Calculated properties

HSE06 hybrid DFT predicts that a neutral vacancy on the silver sublattice (V_Ag) (12-fold site) in Al2CuAgTi2 [Amm2, No. 38] (36-atom cell, chemical potentials of the pure elements) (remark: doubtful: it includes the strain energy of another functional's geometry) has an E_form of 1.01 eV.

GAM predicts that a neutral Ti-on-Ni antisite in TiNiZnIn [F-43m] (32-atom cell, from the pure elements) (remark: doubtful: it includes the strain energy of another functional's geometry) has an E_form of 1.39 eV.

DFT (PBEsol) gives a neutral vacancy on the lanthanum sublattice (v_La) in VZnLa2O6 [R-3, No. 148] (30-atom cell, chemical potentials of the pure elements) an E_form of 5.76 eV.

DFT (PBEsol) gives neutral silicon on the copper site (Si_Cu) in HgCu2SiSe4 [I-42m, No. 121] (32-atom cell, chemical potentials of the pure elements) (remark: doubtful) an E_form of 1.94 eV.

HSE06 hybrid DFT gives neutral silver on the zirconium site (Ag_Zr) (14-fold site) in AgPtZr4 [P4/mmm, No. 123] (24-atom cell, chemical potentials of the pure elements) (remark: doubtful: it includes the strain energy of another functional's geometry) an E_form of 1.24 eV.

DFT-LDA predicts that a neutral vacancy on the tellurium sublattice (V_Te) (site 2 of 4) in Cd6MgSe3Te4 [R3m, No. 160] (42-atom cell, chemical potentials of the pure elements) (remark: doubtful: it includes the strain energy of another functional's geometry) has an E_form of 2.95 eV.

HSE06 hybrid DFT predicts that a neutral vacancy on the strontium sublattice (V_Sr) in Cu4Sr2GeAs3 [P-4m2, No. 115] (30-atom cell, chemical potentials of the pure elements) (remark: doubtful: it includes the strain energy of another functional's geometry) has an E_form of 4.00 eV.

N12 gives a neutral O vacancy (2-fold site) in ScNiAlO4 [Imma] (28-atom cell, from the pure elements) (remark: not the ground state; doubtful: it includes the strain energy of another functional's geometry) an E_form of 4.89 eV.